Computed values

crystal & symmetry & system & method & frequency of the lowest Γ-point optical mode (negative values denote imaginary frequencies) [cm-1] \\
\hline
CoAuAg2 & R3m & in the PtAuAg2 lattice & PBEsol & 40.37 \\